## bare TiO<sub>2</sub>(110) (rutile), recoil ejection of O from the surface, oxygen at the very top of the slab, attached through 2 O–Ti bonds, recoiling perpendicularly outward, 0 K, 1.15 nm² cell
r2SCAN molecular dynamics results
remark: not checked against measurements
estimated asymptotic outward kinetic energy of O for an initial recoil energy of 8.89 eV: 0.19 eV
estimated asymptotic outward kinetic energy of O for an initial recoil energy of 11.74 eV: 3.27 eV